DFT (r2SCAN) predicts that Tl3AsSeS2 (space group Cm) has a mean distance from Se to its nearest neighbour of 2.420 Å and a mean distance from S to its nearest neighbour of 2.248 Å.
hybrid DFT (HSE06) predicts that Sn2SiSe3S (space group Cm) has a mean distance from Se to its nearest neighbour of 2.272 Å.
DFT (PBEsol) gives Pb2Sn4Zn2SeS7 (space group P1) a mean distance from Se to its nearest neighbour of 2.545 Å.
DFT (PBEsol) predicts that PbSn2ZnSe3S (space group P1) has a mean distance from Se to its nearest neighbour of 2.532 Å.
hybrid DFT (HSE06) gives Sn2SiTe2SeS (space group Cm) a mean distance from Se to its nearest neighbour of 2.328 Å and a mean distance from Te to its nearest neighbour of 2.480 Å.